Computed values

half-Heusler YbNiSb
functional: GGA-PBEsol
density of states within about 0.2 eV of the Fermi level: 0.999 states/eV per atom
mean Fermi velocity: 3.122 10⁵ m/s
shear modulus (Hill average): 38.61 GPa
Young's modulus (Hill average): 99.89 GPa
elastic constant C11: 171.9 GPa
elastic constant C12: 35.00 GPa

TaNb4N5 [P-6m2], +1.5% biaxial strain in the (0001) plane, other dimensions held
functional: GGA-PBEsol
density of states within about 0.2 eV of the Fermi level: 0.112 states/eV per atom
energy relative to the unstrained cell: 11.81 meV/atom
mean in-plane stress, positive in tension: 11.71 GPa

VPtSe4 [P2/m], at 1 GPa
functional: PBE+D3(BJ)
density of states within about 0.2 eV of the Fermi level: 0.501 states/eV per atom
spin polarisation near the Fermi level: 59.21 %
largest spin moment on one atom: 1.336 μB

Ti4WC5 [R-3m], +2% uniaxial strain along [0001]
functional: GGA-PBEsol
density of states within about 0.2 eV of the Fermi level: 0.225 states/eV per atom
energy relative to the unstrained cell: 5.555 meV/atom
uniaxial stress, positive in tension: 9.173 GPa